Within PBEsol, ZnCa3O4 (space group I4/mmm, tetragonal) is found to have a K0 of 125 GPa.